formula	space group	functional	remark	formation energy from the elements [eV per atom]	expt.
VW3S4Te4	Pm, monoclinic	PET-OMat-S (machine-learned potential)	doubtful: it includes the strain energy of another functional's geometry	-0.45	-
CeAg3As2	P-3m1, trigonal	HSE06	doubtful: it includes the strain energy of another functional's geometry	-0.69	-
ordered Mg0.5Zn0.5Se0.5Te0.5	Pmm2, orthorhombic	PBEsol	-	-0.74	-
phosphorus pentoxide	C2/c, monoclinic	r²SCAN	doubtful	-2.02	P4O10 (phase not stated): formation enthalpy = -2984 kJ/mol (298 K)
potassium pentaselenide	C2/m, monoclinic	WC	-	-0.67	-
Nb2ZrSeTe5	P3m1, trigonal	HSE06+D3(BJ)	doubtful: it includes the strain energy of another functional's geometry	-0.70	-
NbMo2S3Se3	P3m1, trigonal	SCAN+rVV10	doubtful: it includes the strain energy of another functional's geometry	-0.91	-
TiNbMo2S8	P-6m2, hexagonal	rev-vdW-DF2	-	-1.14	-
Rb3K2LiBi2	R-3m	HSE06	-	-0.44	-
Bi3SbSTe5	R3m, rhombohedral	r²SCAN+D4	doubtful: it includes the strain energy of another functional's geometry	-0.25	-
Ag7Cd	Fmmm, orthorhombic	PET-OMAD-S (machine-learned potential)	-	-0.03	-
Gd3AsO7	C2221	r²SCAN	doubtful: it includes the strain energy of another functional's geometry	-3.10	-